Simulation summary

| formula | symmetry | system | functional | remark | result |
|---|---|---|---|---|---|
| β-gallium oxide | - | point defect B<sub>Ga</sub>, on the 4i site with 4 O neighbours at a mean 1.85 Å | HSE06 | - | B displacement from the ideal lattice site, charge state +1 0.66 angstrom |
| gallium phosphide (GaP) | - | Cd<sub>Ga</sub>-Mg<sub>Ga</sub>, charge -1, spin 1/2, about Cs symmetry, nucleus: Mg with 4 P at 2.45 to 2.49 Å, part of the defect, 2.49 Å from the atom with the most spin | HSE06 | the isotropic part lacks core polarization | magnesium-25 hyperfine interaction along the principal axis of weakest coupling 0.71 MHz; ²⁵Mg principal hyperfine coupling constant of intermediate magnitude 3.54 MHz; largest-magnitude principal value of the ²⁵Mg hyperfine tensor 3.56 MHz |
| bare Si(100), with buckled dimers (p(2×2)) | - | C atom (bonded to 3 C) of intact adsorbed Pt(MeCp)Me3, coverage 0.85 per nm² | r2SCAN on r2SCAN+rVV10 geometries | partly dissociated, with a bond stretched by over 18%; at best metastable, as a reacted form is lower | ground-state q<sub>Bader</sub>(C) 0.04 e |
| V_O near the SiO<sub>2</sub>/Si(001) interface, model 3 | - | 5.6 Å into the amorphous SiO2 from interface 1, at a site bonded to 2 Si | HSE06 | one site in one model; one charge is only metastable; includes a wider rearrangement of the stack; not converged with the cell's size; this method missed its lab check | defect level (+2/0) above E<sub>V</sub> of a-SiO<sub>2</sub> 3.54 eV; E<sub>C</sub> − E<sub>t</sub> (+2/0, a-SiO<sub>2</sub>) 3.94 eV |
| O-site N in amorphous Ga-Zn mixed oxide ([Ga]:[Zn] = 5:1) | - | at an O site originally bonded to Ga at 1.84 Å, Ga at 1.86 Å, Ga at 2.01 Å, Fermi level at the conduction band minimum, against ½N2 and ½O2 | HSE06 | a learned potential made the glass; not checked against measurements, and a related check on crystals missed; a single hole may be bound too weakly; one site in one model; may include the glass's own relaxation | formation energy of the defect in the 0 charge state 4.56 eV |
| osmium (Os) | P6<sub>3</sub>/mmc, hexagonal | solute Li atoms | r²SCAN | this method missed its lab check on differences between solutes | equilibrium E<sub>a</sub> for diffusion via vacancies, from the ground-state site 5.84 eV |
| hydroxylated hexagonal La<sub>2</sub>O<sub>3</sub>(0001) (10.0 OH/nm²) | - | surface O atom (bonded to 3 La, and to Si of the adsorbate; 0.1 Å below the adsorbate-free surface's top heavy atom) beside reacted SiMe3Cl (split into C3H9Si (on O) and Cl (on La)), coverage 0.83 per nm² | r2SCAN ΔSCF on r2SCAN+rVV10 geometries | its lab check passed, but had no case like this; one of several forms of this termination; the surface is metastable, as it has a lower form; other products may be lower; a little less sure, as it converged slowly | O 1s core ionization energy (relative to the vacuum level of the surface with no adsorbate, calibrated using one experimental peak) 533.77 eV |
| C-type yttrium oxide | - | point defect V<sub>Y</sub>, on the Y site with 6 O neighbours at a mean 2.28 Å, net spin 2 μB at charge +1 and 1 μB at charge 0 | HISS | such values missed their lab check | E<sub>rel</sub> (q = +1, from the q = 0 geometry) 1.37 eV; electron–phonon coupling strength (Huang–Rhys factor) in charge state +1, from the geometry of charge state 0 36; effective phonon energy ħΩ in charge state +1, along the +1/0 configuration coordinate 34 meV; E<sub>rel</sub> (q = 0, from the q = +1 geometry) 1.43 eV; electron–phonon coupling strength (Huang–Rhys factor) in charge state 0, from the geometry of charge state +1 35; effective phonon energy ħΩ in charge state 0, along the +1/0 configuration coordinate 37 meV |